1. Si dangling-bond site (backing atoms Si, Si, O) with incorporated chlorine in the vicinity of the interface of SiO2 with (001)-oriented Si, 1.3 angstroms inside the silicon from interface 1: DFT (r2SCAN) (remark: one site in one model; the site was built around H, so may be tight; a lower structure may be missing; not checked against measurements) passivation energy E_pass vs. molecular Cl2 (EF = Ev + Eg/2 of Si, exothermic if negative) -3.11 eV, HCl passivation energy E_pass with 1/2 H2 evolved (EF = Ev + Eg/2 of Si, exothermic if negative) -2.14 eV